Task: estimate the r²SCAN result for Mn6Fe7 [I4/mmm].
Answer: mass density 7.12 g cm⁻³, atomization energy per atom 3.98 eV atom⁻¹ and total DOS at the Fermi energy 0.703 per eV per atom

Task: estimate the r²SCAN+rVV10 result for double perovskite BiCl6Cs2Na.
Answer: mass density 3.78 g cm⁻³, E_compound − E_competing phases -10 meV atom⁻¹ and atomization energy per atom 3.25 eV atom⁻¹

Task: estimate the r²SCAN+rVV10 result for wurtzite SZn [P6_3mc].
Answer: mass density 4.18 g cm⁻³, E_compound − E_competing phases -568 meV atom⁻¹ and atomization energy per atom 3.35 eV atom⁻¹
Measurements on it find a density of 4.09 g/cm³ (wurtzite 2H, X-ray density). Measurements on SZn (zinc blende, F-43m) find a cohesive energy of 609 kJ/mol, or 3.16 eV per atom.

Task: estimate the r²SCAN+rVV10 result for PdTi3Se6 [R-3].
Answer: mass density 5.92 g cm⁻³, E_compound − E_competing phases 4 meV atom⁻¹, atomization energy per atom 4.72 eV atom⁻¹ and total DOS at the Fermi energy 0.32 per eV per atom